monoclinic disilver carbonate | SevenNet-0 (machine-learned potential) | formation energy per atom: -0.80 eV/atom [experiment: formation enthalpy = -505.8 kJ/mol (298 K)]
triclinic magnesium cadmium mercury sulfide MgCd3Hg3S7 (space group P1), point defect Ga_Hg (site 1 of 3), 1 out of 6 | SCAN+rVV10 (remark: doubtful: it includes the strain energy of another functional's geometry) | substitution energy: -0.67 eV
K4NaAt5 (space group R-3m) | mBEEF | calculated electronic band gap: 3.68 eV
Rb2VF2Br4 (space group I4/mmm) | GGA-PBEsol (remark: doubtful) | electron band mass: 7.09 m0
orthorhombic barium iridium arsenide BaIrAs2 (space group Cmcm) | PET-OMAD-S (machine-learned potential) (remark: without LO-TO splitting) | top zone-centre optical mode: 220 cm⁻¹
(11-20)-oriented rhombohedral cadmium mercury zinc sulfide Cd3HgZnS5 surface (space group R3m), thickness t = 6.1 Å | HSE | ⟨d_NN⟩: 2.428 Å | z_max − z_min of the slab's atomic positions: 4.493 Å | smallest interatomic separation: 2.262 Å
tetragonal In2GeTe (space group I-42d) | GGA-PBEsol | elastic stiffness coefficient c44: 25.07 GPa | Poisson's ratio (Hill): 0.302 | polycrystalline longitudinal elastic wave velocity v_l: 3.487 km/s | shear sound speed (polycrystalline): 1.857 km/s | Debye temperature derived from elastic moduli: 194.1 K
full-Heusler MnCo2Al | r²SCAN+rVV10 | density of states within about 0.4 eV of the Fermi energy: 0.733 states/eV per atom | spin polarization P close to the Fermi level: 27.37 % | largest on-site spin moment: 2.893 Bohr magnetons
Ga2SeS, neutral point defect Va_Ga (next to 1 Ga, 2 S and 1 Se) in a sheet, 32 atoms per supercell | HISS (remark: doubtful) | E_vac − E_VBM: 6.43 eV
Rb2NiBr5 (space group I4mm), (100) surface, 14.9 Å film | r²SCAN+rVV10 (remark: doubtful: it includes the strain energy of another functional's geometry) | E_surf: 0.20 J m-2
CoPt2 (space group I41/amd), (110) surface, 6.7 Å film | MEAM (force field) | E_surf: 2.31 J m-2
tetragonal titanium tantalum nitride Ti4TaN4 (space group I4/m), point defect Hf_Ti, 1 out of 16 | r²SCAN+D3(BJ)-ATM | density of states within about 0.4 eV of the Fermi energy: 0.389 states/eV per atom
SrMoO4 (space group P21/c), (001) surface, 7.0 Å film | HISS | electron affinity χ: 2.63 eV
orthorhombic hafnium vanadium phosphide HfV2P (space group Cmcm), neutral point defect Va_V, 24-atom simulation cell, with respect to the elemental phases | GGA-PBEsol | E_form: 2.97 eV
fcc cobalt metal, point defect Sb_Co, 1 out of 27 | MS-B86bl (remark: doubtful: it includes the strain energy of another functional's geometry) | substitution energy: 0.82 eV
monoclinic Ti8PdSi2Sb4 (space group C2), neutral point defect Pd_Sb, 30 atoms per supercell | r²SCAN | average displacement of first-nearest-neighbor atoms away from the defect site: -0.043 Å | greatest distance moved by any host atom: 0.147 Å
orthorhombic MoWGe2Si2 (space group Amm2) | GGA-PBEsol | formation energy per atom: -0.31 eV/atom
cubic intermetallic Y2IrNi (space group Fm-3m), neutral point defect Va_Ir, 32 atoms per supercell | r²SCAN+rVV10 | density of states within about 0.4 eV of the Fermi energy: 0.532 states/eV per atom
(001)-oriented orthorhombic titanium molybdenum silicide TiMoSi surface (space group Pnma), thickness t = 16.1 Å | HISS | calculated electronic band gap: 0.00 eV
monoclinic tantalum niobium sulfide TaNbS4 (space group C2/m) | r²SCAN+D3(BJ) | formation energy per atom: -1.27 eV/atom
wurtzite boron monophosphide, point defect Hg_B, 1 out of 36 | optB88-vdW | calculated max. energy gap near E_F: 0.760 eV | calculated HOMO-LUMO gap: 0.000 eV [experiment: undoped BP (F-43m): band gap = 2.1 eV (indirect)]
hexagonal niobium molybdenum nitride NbMoN2 (space group P-6m2), neutral point defect Va_Nb, 36 atoms per supercell | r²SCAN | average displacement of first-nearest-neighbor atoms away from the defect site: 0.086 Å | greatest distance moved by any host atom: 0.103 Å
CaRh2Si2 (space group I4/mmm), (100) surface, 6.1 Å film | GGA-PBEsol | E_surf: 1.85 J m-2
(101)-oriented tetragonal intermetallic VWSn surface (space group I4/mmm), thickness t = 12.5 Å | GGA-PBEsol | density of states within about 0.2 eV of the Fermi energy: 0.960 states/eV per atom
orthorhombic CsPSSe2 (space group Immm) | SCAN+rVV10 (remark: doubtful: it includes the strain energy of another functional's geometry) | formation energy per atom: -0.71 eV/atom
FeCo2 (space group P-3m1) | r²SCAN | net spin moment: 2.23 μB/atom
InNiO3 (space group Pnma), (001) surface, 7.6 Å film | GGA-PBEsol | calculated electronic band gap: 0.00 eV
(11-20)-oriented rhombohedral intermetallic Sc4PtCu2Al surface (space group R-3m), thickness t = 11.5 Å | HISS | calculated electronic band gap: 0.00 eV
monoclinic ReO2F3 (rhenium dioxytrifluoride) (space group P21/c), point defect Mo_Re, 1 out of 8 | LDA | total magnetization of the cell: 1 Bohr magnetons | largest on-site spin moment: 0.725 Bohr magnetons
tetragonal intermetallic ZrTiCu (space group P4/nmm), point defect Hf_Ti, 1 out of 8 | HSE | substitution energy: -0.01 eV
tetragonal intermetallic Sn2HgBi2 (space group P4/mbm) | vdW-DF-cx | formation energy per atom: 0.07 eV/atom
monoclinic cesium lanthanum bismuth selenide Cs2LaBiSe4 (space group P2/m) | HSE | calculated electronic band gap: 2.30 eV